Computed values

Cr12O17S (P2/c) was studied in r2SCAN+U, where its energy of formation equals -2.24 eV/atom.
Ca2ZrTiSi2O10 (P-1) was studied in PBE0, where its energy of formation equals -3.25 eV/atom.